Simulation summary

The (010) surface of In2ZnBa5 in #55 (film 7.1 angstroms in thickness) was studied in r²SCAN, where its mean nearest-neighbour distance equals 3.551 Å, its slab thickness d between the centres of the outermost atoms equals 6.348 Å and its smallest interatomic separation equals 3.530 Å.
A two-dimensional structure of Sb4SSeTe4 in #8 (2-layer slab) was studied in r2SCAN+D3(BJ), where its mean nearest-neighbour distance equals 2.873 Å, its thickness between the outermost atoms equals 17.39 Å and its mean layer spacing equals 10.08 Å.
Within r²SCAN, the (110) surface of ZnCu5Au4 in #12 (film 11.2 angstroms in thickness) is found to have a mean nearest-neighbour distance of 2.598 Å, a slab thickness d between the centres of the outermost atoms of 10.29 Å and a smallest interatomic separation of 2.518 Å.
Within r²SCAN, the (11-20) surface of NiPt2PdGe2 in #156 (film 6.0 angstroms in thickness) is found to have a mean nearest-neighbour distance of 2.407 Å, a slab thickness d between the centres of the outermost atoms of 4.102 Å and a smallest interatomic separation of 2.320 Å.
Within HSE, the (100) surface of ScBiO3 in Pnma (5.8 Å film) is found to have a mean nearest-neighbour distance of 2.049 Å, a slab thickness d between the centres of the outermost atoms of 4.735 Å and a smallest interatomic separation of 2.002 Å.
The (11-20) surface of SnLa2MgO6 in #148 (film 5.7 angstroms in thickness) was studied in HSE, where its mean nearest-neighbour distance equals 2.055 Å, its slab thickness d between the centres of the outermost atoms equals 5.047 Å and its smallest interatomic separation equals 1.958 Å.
The (10-10) surface of PuRb2Cl6 in #164 (film 6.3 angstroms in thickness) was studied in GGA-PBEsol, where its mean nearest-neighbour distance equals 2.734 Å, its slab thickness d between the centres of the outermost atoms equals 4.081 Å and its smallest interatomic separation equals 2.542 Å.
Within r²SCAN, the (100) surface of NiTaP in #62 (film 9.1 angstroms in thickness) is found to have a mean nearest-neighbour distance of 2.343 Å, a slab thickness d between the centres of the outermost atoms of 8.645 Å and a smallest interatomic separation of 2.171 Å.
Within r²SCAN, the (100) surface of Zn5Pd2Ir in #139 (film 7.8 angstroms in thickness) is found to have a mean nearest-neighbour distance of 2.560 Å, a slab thickness d between the centres of the outermost atoms of 6.039 Å and a smallest interatomic separation of 2.482 Å.
The (11-20) surface of Sn4CuAu2Co in #156 (film 4.1 angstroms in thickness) was studied in r²SCAN, where its mean nearest-neighbour distance equals 2.576 Å, its slab thickness d between the centres of the outermost atoms equals 2.962 Å and its smallest interatomic separation equals 2.457 Å.
Within GGA-PBEsol, a (10-10)-oriented slab of Zr3C2N (~8 Å thick ({211} of the parent cubic lattice), outermost C replaced by O) is found to have a mean nearest-neighbour distance of 2.175 Å, a thickness between the outermost atoms of 7.138 Å and a distance from a substituted site to the nearest host atom in the film of 2.095 Å.
Within r²SCAN, the (010) surface of TiHf2N in #71 (film 6.1 angstroms in thickness) is found to have a mean nearest-neighbour distance of 2.152 Å, a slab thickness d between the centres of the outermost atoms of 4.419 Å and a smallest interatomic separation of 1.941 Å.
Within r²SCAN, the (100) surface of Sc3SiSe in P21/m (14.9 Å film) is found to have a mean nearest-neighbour distance of 2.668 Å, a slab thickness d between the centres of the outermost atoms of 13.28 Å and a smallest interatomic separation of 2.554 Å.
Within GGA-PBEsol, a (100) film of MgHfZn (about 8 Å thick, with Ca for the outermost Mg) is found to have a mean nearest-neighbour distance of 2.849 Å, a thickness between the outermost atoms of 7.539 Å and a distance from a substituted site to the nearest host atom in the film of 2.969 Å.
The (001) surface of PtY2 in #62 (film 8.7 angstroms in thickness) was studied in r²SCAN, where its mean nearest-neighbour distance equals 2.756 Å, its slab thickness d between the centres of the outermost atoms equals 7.320 Å and its smallest interatomic separation equals 2.661 Å.
Within r²SCAN, the (100) surface of BaAgSn in P4/nmm (4.9 Å film) is found to have a mean nearest-neighbour distance of 2.963 Å, a slab thickness d between the centres of the outermost atoms of 2.653 Å and a smallest interatomic separation of 2.770 Å.
Within r²SCAN, the (10-10) surface of AlNi3Ta2 in #194 (film 12.6 angstroms in thickness) is found to have a mean nearest-neighbour distance of 2.482 Å, a slab thickness d between the centres of the outermost atoms of 11.27 Å and a smallest interatomic separation of 2.310 Å.
Within r²SCAN, the (110) surface of AgRh2Sc3 in #123 (film 9.0 angstroms in thickness) is found to have a mean nearest-neighbour distance of 2.719 Å, a slab thickness d between the centres of the outermost atoms of 6.918 Å and a smallest interatomic separation of 2.587 Å.
Within r2SCAN+rVV10, a two-dimensional structure of NiCl2 in #186 (2-layer slab) is found to have a mean nearest-neighbour distance of 2.389 Å, a thickness between the outermost atoms of 8.384 Å and a mean layer spacing of 5.742 Å.
Within GGA-PBEsol, the (10-10) surface of FeB2 in #194 (film 7.2 angstroms in thickness) is found to have a mean nearest-neighbour distance of 1.817 Å, a slab thickness d between the centres of the outermost atoms of 5.336 Å and a smallest interatomic separation of 1.701 Å.
Within r²SCAN, the (001) surface of NiIr2Ge4 in #12 (film 11.1 angstroms in thickness) is found to have a mean nearest-neighbour distance of 2.388 Å, a slab thickness d between the centres of the outermost atoms of 8.618 Å and a smallest interatomic separation of 2.360 Å.
The (100) surface of Ni8Cu3 in C2/m (11.3 Å film) was studied in GGA-PBEsol, where its mean nearest-neighbour distance equals 2.414 Å, its slab thickness d between the centres of the outermost atoms equals 10.82 Å and its smallest interatomic separation equals 2.367 Å.
Within r²SCAN, the (101) surface of PdCo2Ti2 in #127 (film 6.6 angstroms in thickness) is found to have a mean nearest-neighbour distance of 2.366 Å, a slab thickness d between the centres of the outermost atoms of 5.982 Å and a smallest interatomic separation of 2.250 Å.
Within r²SCAN, the (010) surface of SnIn2Pd2RhY3 in #38 (film 19.7 angstroms in thickness) is found to have a mean nearest-neighbour distance of 2.816 Å, a slab thickness d between the centres of the outermost atoms of 18.08 Å and a smallest interatomic separation of 2.687 Å.